According to ωB97M-V//r2SCAN+rVV10, the reaction [C5H9O2]* + Mo(CO)6 → [C5H9O2]Mo(CO)5* + CO at a full inhibitor layer of pivalic acid (bound by tBuCOOH + OH* → C5H9O2* + H2O; 2.8 per nm²) on amorphous SiO2 with 4.1 OH/nm² (1.45 nm² cell) (remark: not checked against measurements; one patch of a glass that a learned potential made; the slab has a lower form) has an apparent activation energy relative to the separated reactants of 0.81 eV, a barrier height measured from the adsorbed state of 1.41 eV, a ΔE_rxn (separated reactants → adsorbed products) of 0.44 eV and a reaction energy between isolated reactants and isolated products of 0.39 eV.